DFT results

Compound, Case, Method, Remark, N 1s core-electron binding energy (CEBE) from the adsorbate-free substrate's vacuum level on a scale anchored to one measured line [eV]
a-HfO2 with OH coverage of 6.7 nm⁻², "N atom (bonded to 2 C) of intact adsorbed 1,2,4-triazole, at a coverage of 0.84/nm²", r2SCAN ΔSCF on r2SCAN+rVV10 geometries, "its lab check passed, but had no case like this; one small patch, and a learned potential made the glass", 404.19